Calculated properties

a near-interface O vacancy in a-SiO$_2$/β-Ga$_2$O$_3$(-201) (5.1 Å into the amorphous SiO2 from interface 1, total charge 0, reaction: Si-Si + H2O → Si-OH + H-Si) was studied in RPBE (remark: one path at one site in one model; an end point may not be fully relaxed; not checked against measurements), where its energy barrier from the initial state to the transition state equals 0.91 eV.
a silicon dangling bond with two O back-bonds and one Si back-bond near the SiO$_2$/Si(001) interface (model no. 2) (0.9 Å into the amorphous SiO2 from interface 1, total charge 0, reaction: Si-H + H2S → Si-SH + H2) was studied in RPBE (remark: one path at one site in one model; not checked against measurements), where its energy barrier from the initial state to the transition state equals 1.56 eV, its energy of the transition state relative to the final state equals 1.15 eV and its reaction energy equals 0.41 eV.
an O dangling bond (backed by one Al and one H) near the interface of amorphous Al2O3 on monolayer WSe2 (0.9 Å into the amorphous Al2O3 from interface 2, total charge 0, reaction: O-H → bare O + H on a nearby anion) was studied in HISS (remark: one path at one site in one model; not checked against measurements), where its energy barrier from the initial state to the transition state equals 0.96 eV, its energy of the transition state relative to the final state equals 0.20 eV and its reaction energy equals 0.76 eV.
Within r2SCAN meta-GGA, a Si dangling bond (backed by three Si) near the interface of HfO2 on Si(001) (0.7 Å into the Si from interface 2, the lower (001) face of Si against HfO2, total charge 0, reaction: Si-F + H2O → Si-OH + HF) (remark: one path at one site in one model; an end point may not be fully relaxed; more than one step, with one saddle converged; the path dips below its start; not checked against measurements) is found to have an energy barrier from the initial state to the transition state of 0.81 eV.
Within r²SCAN+rVV10, an O vacancy near the interface of GeO2 on Ge(001) (0.6 Å into the amorphous GeO2 from interface 1, total charge 0, reaction: among the atoms of Ge-Ge + NH3, a step that breaks N-H and forms Ge-H) (remark: one path at one site in one model; a more direct path may be much lower; an end point may not be fully relaxed; the path dips below its start; not checked against measurements) is found to have an energy barrier from the initial state to the transition state of 0.39 eV.
Within HSE06 hybrid DFT, a threefold-coordinated Si atom bonded to one Ge, one O and one Si near the interface of SiO$_2$ with Si$_{0.5}$Ge$_{0.5}$(001) pseudomorphically strained to Si (0.7 Å into the Si0.5Ge0.5 from interface 2, total charge 0, reaction: Si-H + HF → Si-F + H2) (remark: one path at one site in one model; not checked against measurements) is found to have an energy barrier from the initial state to the transition state of 1.32 eV.
Si DB with Si_2O backbonding near the HfSiO$_4$/Si(001) interface (0.7 Å into the Si from interface 1, the upper (001) face of Si against HfSiO4, total charge +1, reaction: Si-H + H in a bond of the channel → bare Si + H2) was studied in HSE06 hybrid DFT (remark: one path at one site in one model; the reactants have a lower arrangement; this method missed its lab check), where its energy barrier from the initial state to the transition state equals 0.96 eV and its reaction energy equals 0.27 eV.
Within HSE06 hybrid DFT, an O vacancy near the interface of SiO$_2$ on the polar faces of 4H-SiC (3.5 Å into the amorphous SiO2 from interface 1, the Si face, (0001), of 4H-SiC against SiO2, total charge +1, reaction: Si-H-Si → Si-Si + H on a nearby anion) (remark: one path at one site in one model; not checked against measurements) is found to have an energy barrier from the initial state to the transition state of 2.55 eV.
Within HISS, an As dangling-bond defect (Ga2In back-bonded) in the near-interface region of the Al$_2$O$_3$/In$_{0.5}$Ga$_{0.5}$As(110) stack (1.1 Å into the In0.5Ga0.5As from interface 2, the lower (110) face of In0.5Ga0.5As against Al2O3, total charge 0, reaction: As-H → bare As + H in a nearby bond) (remark: one path at one site in one model; the bonds that change differ from those named; not checked against measurements) is found to have an energy barrier from the initial state to the transition state of 1.04 eV.
Within RPBE, a vacant O site near the interface of SiO$_2$ on both polar faces of GaN (3.0 Å into the amorphous SiO2 from interface 1, the Ga face, (0001), of GaN against SiO2, total charge 0, reaction: among the atoms of Si-Si + a free H atom, a step that breaks Ga-O and forms Si-H) (remark: one path at one site in one model; a more direct path may be much lower; the start was held apart, and is no minimum; a doubtful saddle; no saddle lies above both ends; not checked against measurements) is found to have an energy barrier from the initial state to the transition state of 0.00 eV.
an As dangling bond (back-bonded to two Ga) near the Al$_2$O$_3$/As-terminated GaAs(001) interface (0.7 Å into the GaAs from interface 1, the upper As-terminated (001) face of GaAs against Al2O3, total charge +1, reaction: As-H → bare As + H in a nearby bond) was studied in r2SCAN meta-GGA (remark: one path at one site in one model; a route with other bond changes is lower; the bonds that change differ from those named; not checked against measurements), where its energy barrier from the initial state to the transition state equals 1.48 eV and its energy of the transition state relative to the final state equals 0.62 eV.